Computed values

SrFeCr2O8 in P-3m1
functional: PBEsol+SOC
net moment: 0.3 μB/atom

tetragonal Ag₂Si₂U in I4/mmm, No. 139
functional: DFT-r2SCAN
net moment: 0.6 μB/atom

orthorhombic FeO₆Sc₃ in Cmc2₁, No. 36, spins ferromagnetic
functional: DFT-PBEsol
net moment: 0.5 μB/atom

monoclinic dicobalt diphosphate in P2₁/c, No. 14
functional: optB88-vdW
net moment: 0.5 μB/atom

MnPt9Au2 in P4/mmm, +1.5% biaxial strain in the (100) plane
functional: DFT (LDA)
net moment: 0.4 μB/atom

BaCoC2O6 in R-3m, spins alternating (10-11) planes
functional: HSE12s
net moment: 0.0 μB/atom

rhombohedral F₆NiSb in R3̄, No. 148, at 3 GPa
functional: DFT-HSE06
net moment: 0.1 μB/atom

hexagonal Mn₃Sn in P6₃/mmc, No. 194, at 2 GPa
functional: HSE12s
net moment: 2.9 μB/atom